Calculated properties

Compound; Space group; System; Theory; Remark; Result
C14 Laves phase TaV2; -; (10-10) face, 13.1 Å film; DFT (r2SCAN); -; density of states within about 0.2 eV of the Fermi energy 0.930 states/eV per atom
Ca6IrAg5; Cmmm, orthorhombic; (100) face, 7.6 Å film; hybrid DFT (HSE06); doubtful; density of states within about 0.2 eV of the Fermi energy 0.355 states/eV per atom
IrRhIn2; Fm-3m; (110) surface, 6.8 Å film; r²SCAN+SOC; doubtful; density of states within about 0.2 eV of the Fermi energy 0.566 states/eV per atom
CoAuIn; P3m1; (11-20) surface, 6.7 Å film; vdW-DF-cx; -; "density of states within about 0.2 eV of the Fermi energy 1.021 states/eV per atom; spin polarization ratio near the Fermi energy -58.37 %; largest on-site spin moment 1.672 μB"
Ti5Ru4Rh; P4/mmm; (110) surface, 6.5 Å film; DFT (PBEsol); -; density of states within about 0.2 eV of the Fermi energy 0.765 states/eV per atom
LaNi2SnP; -; (100)-oriented slab, about 11 Å thick (on the ordered crystal's own axes); WC; -; density of states within about 0.2 eV of the Fermi energy 0.662 states/eV per atom
CrCoB; Fmmm, orthorhombic; -; hybrid DFT (HSE06); -; "density of states within about 0.2 eV of the Fermi energy 0.272 states/eV per atom; spin polarization ratio near the Fermi energy -10.52 %; largest on-site spin moment 1.839 μB"
BaAuAl2Ge; I4mm, tetragonal; -; DFT (r2SCAN); -; density of states within about 0.2 eV of the Fermi energy 0.276 states/eV per atom
HfZr2Co3; P-3m1, trigonal; (10-10) face, 11.5 Å film; HISS; -; "density of states within about 0.2 eV of the Fermi energy 0.356 states/eV per atom; spin polarization ratio near the Fermi energy 28.82 %; largest on-site spin moment 1.740 μB"
Ti2CAs; R-3m; (11-20) surface, 7.9 Å film; hybrid DFT (HSE06); -; density of states within about 0.2 eV of the Fermi energy 0.269 states/eV per atom
RuPdZnGa; F-43m, cubic; (110) face, 8.5 Å film; hybrid DFT (HSE06); -; density of states within about 0.2 eV of the Fermi energy 0.370 states/eV per atom
Fe3Al2; Fdd2, orthorhombic; (010) face, 6.1 Å film; DFT (r2SCAN); doubtful: the cells may differ in a second way, such as a distortion that only some of them made, so their differences needn't come from the stated change; "density of states within about 0.2 eV of the Fermi energy 0.654 states/eV per atom; spin polarization ratio near the Fermi energy -41.84 %; largest on-site spin moment 2.657 μB"